DFT results

formula & system & functional & remark & result \\
\hline
C6H6 adlayer on Si-terminated Mo5Si3(110) & surface cell area 1.68 nm² & optB88-vdW//rev-vdW-DF2 & not checked against measurements & mean adsorption energy per adsorbate (negative if bound) (4.2 per nm²) -0.65 eV \\
CH3* adlayer on hexagonal MoSi2(10-11) (Si termination) & surface cell area 1.07 nm² & RPBE//rev-vdW-DF2 & not checked against measurements & mean adsorption energy per adsorbate (negative if bound) (0.9 per nm²) -2.06 eV; mean adsorption energy per adsorbate (negative if bound) (2.8 per nm²) -1.95 eV; mean adsorption energy per adsorbate (negative if bound) (3.7 per nm²) -1.91 eV; mean adsorption energy per adsorbate (negative if bound) (5.6 per nm²) -1.83 eV \\
an adlayer of NO on Si-terminated NiSi2(111) & 1.15 nm² cell & RPBE//rev-vdW-DF2 & not checked against measurements; the surface itself rearranges; at best metastable in rev-vdW-DF2; lies above a mixture of thinner and denser layers in rev-vdW-DF2 & mean adsorption energy per adsorbate (negative if bound) (9.5 per nm²) -0.94 eV; mean adsorption energy per adsorbate (negative if bound) (11.3 per nm²) -0.96 eV; mean adsorption energy per adsorbate (negative if bound) (12.2 per nm²) -0.76 eV \\
an adlayer of PF3 on Mo(110) & 1.12 nm² cell & r2SCAN+rVV10//rev-vdW-DF2 & - & mean adsorption energy per adsorbate (negative if bound) (0.9 per nm²) -1.88 eV; mean adsorption energy per adsorbate (negative if bound) (1.8 per nm²) -1.89 eV; mean adsorption energy per adsorbate (negative if bound) (2.7 per nm²) -1.92 eV; mean adsorption energy per adsorbate (negative if bound) (3.6 per nm²) -1.95 eV; mean adsorption energy per adsorbate (negative if bound) (4.5 per nm²) -1.94 eV; mean adsorption energy per adsorbate (negative if bound) (5.3 per nm²) -1.85 eV \\
NH3 adlayer on the Si/Ti-terminated C54-TiSi2(131) surface (a < b < c) & surface cell area 1.11 nm² & r2SCAN+rVV10//rev-vdW-DF2 & not checked against measurements & mean adsorption energy per adsorbate (negative if bound) (0.9 per nm²) -1.57 eV; mean adsorption energy per adsorbate (negative if bound) (3.6 per nm²) -1.19 eV; mean adsorption energy per adsorbate (negative if bound) (5.4 per nm²) -0.91 eV; mean adsorption energy per adsorbate (negative if bound) (6.3 per nm²) -0.82 eV \\
CO-covered N/Ti-terminated TiN(100) & surface cell area 1.07 nm² & RPBE//rev-vdW-DF2 & not checked against measurements & mean adsorption energy per adsorbate (negative if bound) (0.9 per nm²) -0.49 eV; mean adsorption energy per adsorbate (negative if bound) (3.7 per nm²) -0.44 eV; mean adsorption energy per adsorbate (negative if bound) (5.6 per nm²) -0.41 eV; mean adsorption energy per adsorbate (negative if bound) (7.5 per nm²) -0.38 eV; mean adsorption energy per adsorbate (negative if bound) (9.3 per nm²) -0.33 eV; mean adsorption energy per adsorbate (negative if bound) (11.2 per nm²) -0.24 eV \\
CO-covered Al/Sc-terminated Al3Sc(111) & surface cell area 1.16 nm² & r2SCAN+rVV10//rev-vdW-DF2 & not checked against measurements; at best metastable in rev-vdW-DF2 & mean adsorption energy per adsorbate (negative if bound) (0.9 per nm²) -1.15 eV; mean adsorption energy per adsorbate (negative if bound) (12.1 per nm²) -0.77 eV; mean adsorption energy per adsorbate (negative if bound) (13.8 per nm²) -0.70 eV \\
CH3-covered Al/Ir-terminated IrAl(110) & surface cell area 1.02 nm² & RPBE//rev-vdW-DF2 & not checked against measurements; the surface itself rearranges; at best metastable in rev-vdW-DF2; a forced packing, past saturation & mean adsorption energy per adsorbate (negative if bound) (13.7 per nm²) -0.27 eV \\
CH3-covered Si/Ti-terminated Ti5Si3(0001) & surface cell area 1.44 nm² & RPBE//rev-vdW-DF2 & not checked against measurements; the surface itself rearranges; at best metastable in rev-vdW-DF2; its magnetic state may differ from rev-vdW-DF2's; the program warned about an electronic state & mean adsorption energy per adsorbate (negative if bound) (12.5 per nm²) -0.70 eV \\
Rh(111) with a 1,5-cyclooctadiene adlayer & 1.01 nm² cell, cod: 1,5-cyclooctadiene & optB88-vdW//rev-vdW-DF2 & not checked against measurements & mean adsorption energy per adsorbate (negative if bound) (1.0 per nm²) -1.95 eV; mean adsorption energy per adsorbate (negative if bound) (2.0 per nm²) -1.73 eV; mean adsorption energy per adsorbate (negative if bound) (3.0 per nm²) -1.68 eV \\
an adlayer of iPr-dad on Al/Ni-terminated NiAl(110) & 1.64 nm² cell, iPr-dad: 1,4-diisopropyl-1,4-diazabutadiene & RPBE//rev-vdW-DF2 & not checked against measurements & mean adsorption energy per adsorbate (negative if bound) (0.6 per nm²) 0.02 eV; mean adsorption energy per adsorbate (negative if bound) (1.2 per nm²) 0.11 eV; mean adsorption energy per adsorbate (negative if bound) (1.8 per nm²) 0.54 eV; mean adsorption energy per adsorbate (negative if bound) (2.4 per nm²) 1.71 eV \\
C6H6 adlayer on Al-terminated Al3Ti(110) & surface cell area 1.4 nm² & RPBE//rev-vdW-DF2 & not checked against measurements & mean adsorption energy per adsorbate (negative if bound) (0.7 per nm²) 0.19 eV; mean adsorption energy per adsorbate (negative if bound) (1.4 per nm²) 0.21 eV; mean adsorption energy per adsorbate (negative if bound) (2.1 per nm²) 0.22 eV \\